Computed values

Q: What does r²SCAN ΔSCF on r²SCAN+rVV10 geometries give for a Mo atom (bonded to 6 F, and to O of the surface) of intact adsorbed MoF6 on bare amorphous InGaZnO4 (coverage 0.86 per nm²) (remark: its lab check passed, but had no case like this; one small patch, and a learned potential made the glass; partly dissociated, with a bond stretched by over 18%; its calibration, in a metal, may not carry over; a bond of the surface opens; less sure, as electrons probably drifted into a level that the hole pulls down; functionals disagree widely; less sure for a transition metal in a compound)?
A: The core-level Mo 3d5/2 binding energy (from the vacuum level of the adsorbate-free surface, calibrated to one measured line) is 240.30 eV.

Task: estimate the r2SCAN meta-GGA result for wurtzite ZnO with Na on 4.17% of the cation sites and Sc on 4.17% of the cation sites (stress-free, one quasi-random Zn44Na2Sc2O48 cell, lowest unconstrained path found for polarization reversal in 48 formula units) (remark: not checked against measurements).
Answer: switching barrier 57.0 meV per formula unit

Task: estimate the r²SCAN+rVV10+SOC result for free-standing 2H-MoSe₂ monolayer with As at the Se site (remark: a carrier spreads over the cell; such values missed their lab check).
Answer: transition level above valence band (0/-1) 0.39 eV, transition level below conduction band (0/-1) 1.07 eV and transition level relative to the vacuum level (0/-1) -5.09 eV

Task: estimate the rev-vdW-DF2 with HSE06 band edges result for the boron interstitial (Bᵢ) in ordered GeSe₀.₇₅S₀.₂₅ [P1̄] (ordered alloy, chemical potentials referenced to the elemental phases) (remark: a lower state may be missing; not checked against measurements).
Answer: formation energy with Fermi level in mid gap 2.03 eV and most stable charge with Fermi level in mid gap 1 e

Task: estimate the LAK on r²SCAN geometries result for a Zn atom (with a share of the trapped electrons; neighbours O at 1.98, 2.12 and 2.18 Å; nearest metal Zn at 2.47 Å; 3.6 Å from the defect) at interstitial H (charge -1; as a hydroxyl; nearest metals Ga at 2.5 Å, Ga at 2.6 Å, Ga at 2.6 Å, In at 2.7 Å and Ga at 3.4 Å) in amorphous multicomponent oxide with In, Ga and Zn cations in a mole ratio of 1:2:1 (remark: such values missed their lab check; a learned potential made the glass; metals trap two of the electrons, and in HSE06 such forms are almost never as stable as charge +1; includes a lasting rearrangement of the glass; the sign means little, as η is near 1).
Answer: quadrupole coupling C_Q of ⁶⁷Zn 28.3 MHz and field-gradient asymmetry η 0.89

Task: estimate the r²SCAN+rVV10 result for the reaction Zr-O + H2O → Zr-OH + H-O of one molecule with one Zr-O bond in amorphous ZrSiO4 (at one 2.23 Å bond picked as typical, with the attacked Zr bonded to 7 O, and the leaving O to 4 Zr at angles of 97°, 109° and 140° to the bond) (remark: not checked against measurements; a learned potential made the glass; other bonds change too; the search is unsure in glasses with a metal).
Answer: energy of the molecule beside the bond before it reacts (relative to the free gas and the empty glass) -0.77 eV

Task: estimate the r²SCAN+rVV10 result for an adsorbed gold cluster of 6 atoms on clean distorted cubic TaN(100) (most favorable adsorption geometry found, cluster unreacted with the surface) (remark: this method missed its lab check; the thin slab's layers came apart, and that gain counts as binding; a larger cell may hold a lower, longer shape; the slab's magnetism may be an artefact; a soft, vacancy-free slab, unlike the real crystal).
Answer: energy to detach one atom as an isolated adatom 0.34 eV and energy to split into adsorbed clusters of 4 and 2 atoms 1.09 eV

Task: estimate the RPBE//rev-vdW-DF2 result for Ru(0001) with adsorbed CH₃CH(CH₃)CH₃ (remark: the same calculation in rev-vdW-DF2 missed its lab check).
Answer: adsorption energy (negative if bound) 0.26 eV and formation energy (against CH4(g) and H2(g)) 2.63 eV